crystal, symmetry, case, functional, remark, result
CoSi2, Fm-3m, "interstitial B, B takes a site of Co and pushes that atom out, under 1 bar each of B2H6 and H2, if no compound forms", PBEsol on rescaled r2SCAN geometries, "not checked against measurements; the lowest interstitial has a host atom off its site, which may take a high barrier to reach; in the undisturbed crystal it would dissolve less, bind to vacancies much more strongly and perhaps move faster; beyond the dilute limit, so only a formal value", log10 of the solubility in B atoms per host atom (100 °C) -1.4; log10 of the solubility in B atoms per host atom (400 °C) 1.9; log10 of the solubility in B atoms per host atom (800 °C) 3.5
gas-phase ion-pair formation e⁻ + Co(EtCp)F → Co(EtCp)⁺ + F⁻ + e⁻, -, -, B2GP-PLYP-D3(BJ)//ωB97X-D3(BJ), not checked against measurements, thermochemical threshold energy at 0 K 8.58 eV
hydroxylated m-HfO2(-111) with terminal and bridging OH coverages of 2.3 and 2.3 nm⁻², -, "surface Hf atom (bonded to 6 O, and to Si of the adsorbate; 1.5 Å below the adsorbate-free surface's top heavy atom) beside intact adsorbed SiH2, adsorbed at an areal density of 0.76/nm²", PBEsol ΔSCF on r2SCAN+rVV10 geometries, "its lab check passed, but had no case like this; less sure for a transition metal in a compound", core-level Hf 4f7/2 binding-energy shift (relative to the substrate's own line) -0.33 eV
zinc-blende GaP, F-43m, "interstitial Ag, in the lowest form on its migration path", r2SCAN meta-GGA, a rival form or path lies close; not checked against measurements, "relaxation volume (charge +1, Fermi level at the valence band top) 18.2 Å³; relaxation volume (charge +1, Fermi level at the conduction band bottom) 15.1 Å³"